DFT results

K2Pd in P6/mmm, No. 191 by DFT-HSE06 => density of states within about 0.2 eV of the Fermi level 0.301 states/eV per atom, mean Fermi velocity 7.882 10⁵ m/s, elastic constant C11 19.78 GPa, elastic constant C12 21.75 GPa, elastic constant C13 5.42 GPa, elastic constant C33 19.99 GPa
Fe3Ni5 in R-3m, No. 166, at a pressure of 5 GPa by DFT-r2SCAN => change in volume -2.376 %
MnSe in P-3m1, No. 164 by DFT-r2SCAN => magnetic moment 0.00 μB/atom
BeCd3TeS3 in Amm2, No. 38 by BEEF-vdW => hole mass (harmonic mean over directions) 0.306 m_e, median energy of the optical transitions 5.041 eV
Ca2PbBr6 in P-31m, No. 162 by rev-vdW-DF2 => lowest optical phonon at the zone centre (negative if imaginary) 16.87 cm⁻¹
C6H2F2N2O in P212121, No. 19 by HSE06+D3(BJ) => computed smallest direct gap 3.241 eV
NbSnPtS6 in P3m1, No. 156, at a pressure of 2 GPa by r²SCAN+rVV10 => change in volume -4.809 %
CaCuFeGe2 in I-4m2, No. 119 by DFT-r2SCAN (remark: not the ground state; doubtful) => volume 17.4 Å³/atom